First-principles data

Calculations on a single Pd adatom on one layer of pseudomorphic Pd on Mo(110) with r2SCAN+rVV10 (remark: the added element's arrangement is assumed) yield a closest Pd separation at the energetically most favourable adsorption site of 2.59 Å, an adatom height at the lowest-energy site, relative to the outermost atom of the clean surface of 1.88 Å, a Bader charge in the ground-state adsorption site of -0.13 e and a magnitude of the adatom's Hirshfeld magnetic moment (spin only) at the lowest-energy site of 0.00 μB.